B2GP-PLYP-D3(BJ)//ωB97X-D3(BJ) predicts that the gas-phase dissociation Y(iPr-fmd)2 → Y(iPr-fmd) + iPr-fmd (iPr-fmd: N,N'-diisopropylformamidinato) (remark: not checked against measurements) has an energy required to break the bond at T = 0 K of 4.90 eV. ωB97M-V without VV10//ωB97X-D3(BJ) predicts that gaseous SiClBr2 (name: dibromochlorosilyl radical) (remark: not checked against measurements) has a mean static electronic polarizability ⟨α⟩ of 12.7 Å^3. r2SCAN+rVV10//rev-vdW-DF2 gives the reaction Ru(C2H5)Cp(CO)2* + O* → Ru(C2H5)(CO)2* + cyclo[CH(O)CHCHCHCH]* on Ru(0001) (remark: the same calculation in rev-vdW-DF2 missed its lab check; only an estimate, as no saddle converged) a transition-state energy relative to the separately adsorbed reactants of 2.01 eV. DFT-r2SCAN gives fluorine substituting for oxygen in amorphous indium gallium zinc oxide (In:Ga:Zn = 1:3:6) (at an O site originally bonded to In at 2.12 Å, Zn at 2.15 Å, In at 2.29 Å, In at 2.41 Å, Fermi level at the conduction band minimum, against ½F2 and ½O2) (remark: a learned potential made the glass; not checked against measurements; one site in one model) an E^f (q = +1) of -1.39 eV and an E^f (q = -1) of -0.28 eV. LAK on r2SCAN geometries gives an O atom (bonded to 1 Ga and 3 Zn; 2.75 Å from the defect) at interstitial H (charge -1; as a hydroxyl; nearest metals Ga at 2.2 Å, Ga at 2.4 Å, Zn at 2.4 Å, Zn at 2.6 Å and Zn at 2.7 Å) in a-Ga-Zn-O (cation ratio Ga:Zn = 1:1) (remark: such values missed their lab check; a learned potential made the glass; metals trap two of the electrons, and in HSE06 such forms are almost never as stable as charge +1; includes a lasting rearrangement of the glass) a ¹⁷O quadrupole coupling constant (C_Q) of -2.62 MHz. r2SCAN on r2SCAN+rVV10 geometries predicts that a free-standing (001) slab of tetragonal (P42/nmc) HfO₂ with 4 cation layers (indices defined for lattice constants 3.6, 3.6, 5.2 Å, nothing adsorbed) (remark: not checked against measurements; it may have no barrier to the lower form; only metastable) has an E_surf (mean of both faces) of 1.47 J/m^2, an energy with respect to the bulk monoclinic (P21/c) phase of 730.9 meV per cation and an absolute value of the vacuum-level discontinuity across the film of 0.00 eV. rev-vdW-DF2 gives the reaction Rh(C2H5)Cl2* → Rh(C2H4)Cl2* + H* on Rh(111) (remark: this method missed its lab check) an ETS − EIS, with the adsorbed reactant as initial state of 0.58 eV. HSE06 + transition-state theory with r2SCAN prefactors gives hydrogen interstitial defect in a-Ga-Zn-O, Ga/Zn = 1/5 (remark: a learned potential made the glass; the activation energy is too high, to judge by measurements) a standard deviation among samples of the activation energy of the defect diffusivity D, charge +1, 100 to 400 °C of 0.18 eV.